## Rh3MgSr3 (Cmcm)
r²SCAN results
elastic constant C44: 23.5 GPa
elastic constant C55: 26.9 GPa
elastic constant C66: 28.6 GPa

## Bi3Te4 (Cmmm)
r2SCAN+rVV10 results
elastic constant C11: 48.6 GPa
elastic constant C12: 13.9 GPa
elastic constant C13: 47.6 GPa
elastic constant C22: 96.6 GPa
elastic constant C23: 12.5 GPa
elastic constant C33: 60.5 GPa

## Cr2WTa (Fm-3m)
r²SCAN results
elastic constant C11: 480 GPa
elastic constant C12: 160 GPa
elastic constant C44: 84.0 GPa

## AlCuLa3 (C2/m)
r²SCAN results
elastic constant C11: 44.4 GPa
elastic constant C12: 31.2 GPa
elastic constant C13: 28.8 GPa
elastic constant C22: 73.6 GPa
elastic constant C23: 36.2 GPa
elastic constant C33: 60.1 GPa

## Cr2Ni9Sn (P4/mmm)
r²SCAN results
elastic constant C11: 255 GPa
elastic constant C12: 158 GPa
elastic constant C13: 160 GPa
elastic constant C33: 249 GPa
elastic constant C44: 128 GPa
elastic constant C66: 131 GPa

## calcium pyroniobate (Ca2Nb2O7) (C2/m)
r²SCAN results
elastic constant C11: 184 GPa
elastic constant C12: 76.3 GPa
elastic constant C13: 84.2 GPa
elastic constant C22: 101 GPa
elastic constant C23: 72.4 GPa
elastic constant C33: 127 GPa

## ZrCuBa2S5 (Cmc2_1)
r2SCAN+rVV10 results
elastic constant C11: 103 GPa
elastic constant C12: 31.8 GPa
elastic constant C13: 41.1 GPa
elastic constant C22: 60.3 GPa
elastic constant C23: 36.9 GPa
elastic constant C33: 73.9 GPa

## Ba6SbP3 (P21/m)
r2SCAN+rVV10 results
elastic constant C11: 45.1 GPa
elastic constant C12: 18.2 GPa
elastic constant C13: 21.7 GPa
elastic constant C22: 51.0 GPa
elastic constant C23: 23.1 GPa
elastic constant C33: 50.6 GPa